Calculated properties

transition-state theory on ωB97M(2)//PBE0-D3(BJ) run on the gas-phase reaction NiHF → Ni + HF (remark: not checked against measurements) finished: base-10 logarithm of the high-pressure limiting rate constant (in s⁻¹) at 200 °C = -6.7, base-10 logarithm of the high-pressure limiting rate constant (in s⁻¹) at 300 °C = -3.2, base-10 logarithm of the high-pressure limiting rate constant (in s⁻¹) at 400 °C = -0.7
transition-state theory on CCSD(T)//PBE0-D3(BJ) run on gas-phase reaction GaMe2(OiPr) → GaHMe2 + Me2CO (remark: not checked against measurements; the saddle lies below the separated products) finished: base-10 logarithm of the high-pressure limiting rate constant (in s⁻¹) at 200 °C = -1.2, base-10 logarithm of the high-pressure limiting rate constant (in s⁻¹) at 300 °C = 1.3, base-10 logarithm of the high-pressure limiting rate constant (in s⁻¹) at 400 °C = 3.1
transition-state theory on ωB97M(2)//PBE0-D3(BJ) run on gas-phase reaction Si(NMe2)3(NiPr2) → Si(NHiPr)(NMe2)3 + propene (remark: not checked against measurements) finished: base-10 logarithm of the high-pressure limiting rate constant (in s⁻¹) at 200 °C = -19.5, base-10 logarithm of the high-pressure limiting rate constant (in s⁻¹) at 300 °C = -13.8, base-10 logarithm of the high-pressure limiting rate constant (in s⁻¹) at 400 °C = -9.8
transition-state theory on r²SCAN-D4//PBE0-D3(BJ) run on gas-phase reaction ZrCp(OiPr)3 → ZrCp(OH)(OiPr)2 + propene (remark: not checked against measurements) finished: base-10 logarithm of the high-pressure limiting rate constant (in s⁻¹) at 200 °C = -13.9, base-10 logarithm of the high-pressure limiting rate constant (in s⁻¹) at 300 °C = -9.2, base-10 logarithm of the high-pressure limiting rate constant (in s⁻¹) at 400 °C = -5.8
transition-state theory on PBE0-D3(BJ) run on gas-phase reaction Zn(nPr)Cl → ZnHCl + propene (remark: not checked against measurements) finished: base-10 logarithm of the high-pressure limiting rate constant (in s⁻¹) at 200 °C = -9.8, base-10 logarithm of the high-pressure limiting rate constant (in s⁻¹) at 300 °C = -5.7, base-10 logarithm of the high-pressure limiting rate constant (in s⁻¹) at 400 °C = -2.9
transition-state theory on PBE0-D3(BJ) run on gas-phase reaction Ti(NEtMe)4 → Ti(NHMe)(NEtMe)3 + C2H4 (remark: not checked against measurements) finished: base-10 logarithm of the high-pressure limiting rate constant (in s⁻¹) at 200 °C = -16.7, base-10 logarithm of the high-pressure limiting rate constant (in s⁻¹) at 300 °C = -11.5, base-10 logarithm of the high-pressure limiting rate constant (in s⁻¹) at 400 °C = -7.8
transition-state theory on r²SCAN-D4//PBE0-D3(BJ) run on the gas-phase reaction GaH2(SiMe3) → GaH + SiHMe3 (remark: not checked against measurements) finished: base-10 logarithm of the high-pressure limiting rate constant (in s⁻¹) at 200 °C = -1.9, base-10 logarithm of the high-pressure limiting rate constant (in s⁻¹) at 300 °C = 0.6, base-10 logarithm of the high-pressure limiting rate constant (in s⁻¹) at 400 °C = 2.3
transition-state theory on ωB97M-V//PBE0-D3(BJ) run on gas-phase reaction Se(NEtMe)2 → Se(NHMe)(NEtMe) + C2H4 (remark: not checked against measurements) finished: base-10 logarithm of the high-pressure limiting rate constant (in s⁻¹) at 200 °C = -17.4, base-10 logarithm of the high-pressure limiting rate constant (in s⁻¹) at 300 °C = -12.0, base-10 logarithm of the high-pressure limiting rate constant (in s⁻¹) at 400 °C = -8.2
transition-state theory on r²SCAN-D4//PBE0-D3(BJ) run on gas-phase reaction B(NEt2)3 → B(NHEt)(NEt2)2 + C2H4 (remark: not checked against measurements) finished: base-10 logarithm of the high-pressure limiting rate constant (in s⁻¹) at 200 °C = -18.2, base-10 logarithm of the high-pressure limiting rate constant (in s⁻¹) at 300 °C = -12.6, base-10 logarithm of the high-pressure limiting rate constant (in s⁻¹) at 400 °C = -8.6
transition-state theory on PBE0-D3(BJ) run on gas-phase reaction Zr(nPr)Cl3 → ZrHCl3 + propene (remark: not checked against measurements; the saddle lies below the separated products) finished: base-10 logarithm of the high-pressure limiting rate constant (in s⁻¹) at 200 °C = 0.4, base-10 logarithm of the high-pressure limiting rate constant (in s⁻¹) at 300 °C = 2.6, base-10 logarithm of the high-pressure limiting rate constant (in s⁻¹) at 400 °C = 4.1
transition-state theory on PBE0-D3(BJ) run on the gas-phase reaction B(vinyl)Cl2 → BHCl2 + C2H2 (remark: not checked against measurements) finished: base-10 logarithm of the high-pressure limiting rate constant (in s⁻¹) at 200 °C = -14.6, base-10 logarithm of the high-pressure limiting rate constant (in s⁻¹) at 300 °C = -9.7, base-10 logarithm of the high-pressure limiting rate constant (in s⁻¹) at 400 °C = -6.2
transition-state theory on ωB97M(2)//PBE0-D3(BJ) run on gas-phase reaction HfCl3(NEtMe) → HfHCl3 + MeN=CHMe (remark: not checked against measurements; the saddle lies below the separated products) finished: base-10 logarithm of the high-pressure limiting rate constant (in s⁻¹) at 200 °C = -6.9, base-10 logarithm of the high-pressure limiting rate constant (in s⁻¹) at 300 °C = -3.3, base-10 logarithm of the high-pressure limiting rate constant (in s⁻¹) at 400 °C = -0.9
transition-state theory on CCSD(T)//PBE0-D3(BJ) run on the gas-phase reaction GaMe2(StBu) → GaMe2(SH) + Me2C=CH2 (remark: not checked against measurements) finished: base-10 logarithm of the high-pressure limiting rate constant (in s⁻¹) at 200 °C = -12.8, base-10 logarithm of the high-pressure limiting rate constant (in s⁻¹) at 300 °C = -8.0, base-10 logarithm of the high-pressure limiting rate constant (in s⁻¹) at 400 °C = -4.6
transition-state theory on ωB97M-V//PBE0-D3(BJ) run on gas-phase reaction Li(NEt2) → LiH + EtN=CHMe (remark: not checked against measurements; the saddle lies below the separated products) finished: base-10 logarithm of the high-pressure limiting rate constant (in s⁻¹) at 200 °C = 3.2, base-10 logarithm of the high-pressure limiting rate constant (in s⁻¹) at 300 °C = 5.8, base-10 logarithm of the high-pressure limiting rate constant (in s⁻¹) at 400 °C = 7.1
transition-state theory on ωB97M-V//PBE0-D3(BJ) run on the gas-phase reaction SiCl3(OiPr) → SiHCl3 + Me2CO (remark: not checked against measurements) finished: base-10 logarithm of the high-pressure limiting rate constant (in s⁻¹) at 200 °C = -19.0, base-10 logarithm of the high-pressure limiting rate constant (in s⁻¹) at 300 °C = -13.4, base-10 logarithm of the high-pressure limiting rate constant (in s⁻¹) at 400 °C = -9.4
transition-state theory on ωB97M(2)//PBE0-D3(BJ) run on the gas-phase reaction ZnH(NEt2) → ZnH2 + EtN=CHMe (remark: not checked against measurements) finished: base-10 logarithm of the high-pressure limiting rate constant (in s⁻¹) at 200 °C = -5.3, base-10 logarithm of the high-pressure limiting rate constant (in s⁻¹) at 300 °C = -1.9, base-10 logarithm of the high-pressure limiting rate constant (in s⁻¹) at 400 °C = 0.5
transition-state theory on r²SCAN-D4//PBE0-D3(BJ) run on gas-phase reaction Ta(iBu)F4 → TaHF4 + Me2C=CH2 (remark: not checked against measurements; the saddle lies below the separated products) finished: base-10 logarithm of the high-pressure limiting rate constant (in s⁻¹) at 200 °C = 0.1, base-10 logarithm of the high-pressure limiting rate constant (in s⁻¹) at 300 °C = 2.3, base-10 logarithm of the high-pressure limiting rate constant (in s⁻¹) at 400 °C = 3.8
transition-state theory on ωB97M-V//PBE0-D3(BJ) run on gas-phase reaction ZrCl3(O2CH) → ZrHCl3 + CO2 (remark: not checked against measurements; the saddle lies below the separated products) finished: base-10 logarithm of the high-pressure limiting rate constant (in s⁻¹) at 200 °C = -6.3, base-10 logarithm of the high-pressure limiting rate constant (in s⁻¹) at 300 °C = -2.9, base-10 logarithm of the high-pressure limiting rate constant (in s⁻¹) at 400 °C = -0.5
transition-state theory on PBE0-D3(BJ) run on gas-phase reaction WHCl4 → WCl3 + HCl (remark: not checked against measurements; the products need a change of spin) finished: base-10 logarithm of the high-pressure limiting rate constant (in s⁻¹) at 200 °C = -5.9, base-10 logarithm of the high-pressure limiting rate constant (in s⁻¹) at 300 °C = -2.4, base-10 logarithm of the high-pressure limiting rate constant (in s⁻¹) at 400 °C = 0.1
transition-state theory on ωB97M-V//PBE0-D3(BJ) run on gas-phase reaction SeH(OEt) → SeH(OH) + C2H4 (remark: not checked against measurements) finished: base-10 logarithm of the high-pressure limiting rate constant (in s⁻¹) at 200 °C = -14.2, base-10 logarithm of the high-pressure limiting rate constant (in s⁻¹) at 300 °C = -9.3, base-10 logarithm of the high-pressure limiting rate constant (in s⁻¹) at 400 °C = -5.8
transition-state theory on ωB97M(2)//PBE0-D3(BJ) run on the gas-phase reaction MoHCl3(thf)2 → MoCl2(thf)2 + HCl, thf: tetrahydrofuran (remark: not checked against measurements; the products need a change of spin) finished: base-10 logarithm of the high-pressure limiting rate constant (in s⁻¹) at 200 °C = -7.0, base-10 logarithm of the high-pressure limiting rate constant (in s⁻¹) at 300 °C = -3.3, base-10 logarithm of the high-pressure limiting rate constant (in s⁻¹) at 400 °C = -0.8
transition-state theory on PBE0-D3(BJ) run on the gas-phase reaction CoHCl → Co + HCl (remark: not checked against measurements) finished: base-10 logarithm of the high-pressure limiting rate constant (in s⁻¹) at 200 °C = -8.8, base-10 logarithm of the high-pressure limiting rate constant (in s⁻¹) at 300 °C = -4.9, base-10 logarithm of the high-pressure limiting rate constant (in s⁻¹) at 400 °C = -2.2
transition-state theory on ωB97M-V//PBE0-D3(BJ) run on gas-phase reaction Ga(NEt2) → Ga(NHEt) + C2H4 (remark: not checked against measurements; a lower saddle may have been missed) finished: base-10 logarithm of the high-pressure limiting rate constant (in s⁻¹) at 200 °C = -17.3, base-10 logarithm of the high-pressure limiting rate constant (in s⁻¹) at 300 °C = -11.9, base-10 logarithm of the high-pressure limiting rate constant (in s⁻¹) at 400 °C = -8.1
transition-state theory on ωB97M(2)//PBE0-D3(BJ) run on gas-phase reaction B(nPr)Cl2 → BHCl2 + propene (remark: not checked against measurements) finished: base-10 logarithm of the high-pressure limiting rate constant (in s⁻¹) at 200 °C = -5.3, base-10 logarithm of the high-pressure limiting rate constant (in s⁻¹) at 300 °C = -2.0, base-10 logarithm of the high-pressure limiting rate constant (in s⁻¹) at 400 °C = 0.2